Calculated properties

bare TiN(100), reaction RuO4 → RuO3* + O* at a full inhibitor layer of pivalic acid (bound by tBuCOOH → C5H9O2* + ½ H2; 3.9 per nm²), 1.78 nm² cell; optB88-vdW//r2SCAN+rVV10 (remark: not checked against measurements; from a constrained structure, not a true saddle; the reference layer relaxed to a lower form; the top may be a constrained point on the way into the layer); transition-state energy relative to the separated reactants 0.48 eV; ΔE‡ shift of the TS level by the inhibitor (inhibited − uninhibited, best site on each) 6.55 eV